| formula | space group | system | functional | remark | E<sub>ad</sub> of F using r²SCAN [eV] |
|---|---|---|---|---|---|
| VFe<sub>4</sub>Co | #123 | (110)-oriented surface | r²SCAN | - | -1.554 |
| ε-dititanium nitride | #136 | (110)-oriented surface | r²SCAN | - | -3.52 |
| Ti<sub>3</sub>ZnN | #63 | - | r²SCAN | −2.65 eV on another face | -2.26 |
| hafnium tin carbide MAX phase | - | (0001)-oriented surface | r²SCAN | - | -3.226 |
| Ti2CrPd | P4/mmm | (001) surface | r²SCAN | - | -2.399 |
| A15 Nb<sub>3</sub>Te | - | (110)-oriented surface | r²SCAN | - | -2.645 |
| Mg<sub>2</sub>NiIr<sub>5</sub>B<sub>2</sub> | #127 | (110)-oriented surface | r²SCAN | - | -2.278 |
| ZrNi2Al5 | I4/mmm | (116) surface, slab: large | r²SCAN | - | -2.27 |
| CsCl-type nickel monoaluminide | - | (110)-oriented surface | r²SCAN | - | -0.907 |
| Hf<sub>3</sub>Co<sub>8</sub>Cu | #160 | (0001)-oriented surface | r²SCAN | - | -1.795 |
| Ta<sub>3</sub>SiC | #63 | (001)-oriented surface | r²SCAN | - | -2.23 |
| GdCoGa<sub>2</sub> | #63 | (010)-oriented surface | r²SCAN | - | -2.523 |
| Zr<sub>3</sub>TiO | #221 | (100)-oriented surface | r²SCAN | - | -2.845 |
| YMgAl | #189 | (11-21)-oriented surface | r²SCAN | - | -3.163 |
| Ti<sub>5</sub>Sn<sub>3</sub>O | #193 | (11-22)-oriented surface | r²SCAN | - | -2.542 |
| TiVN | #129 | (001)-oriented surface | r²SCAN | - | -1.221 |